Crystal & Symmetry & Theory & Result \\
\hline
CoRu$_5$Sn$_6$ & C2/m, #12 & r²SCAN & volumetric mass density 9.101 g/cc; average nearest-neighbour interatomic distance 2.663 angstrom; cell parameter a 10.94 angstrom; b 8.782 angstrom; lattice parameter c 5.419 angstrom; angle β between the conventional lattice vectors a and c 116.5 deg \\
cubic potassium cadmium fluoride & - & HSE & volumetric mass density 3.988 g/cc; average nearest-neighbour interatomic distance 2.397 angstrom; cell parameter a 4.428 angstrom; average distance from the K site to its 12 nearest neighbors 3.131 angstrom \\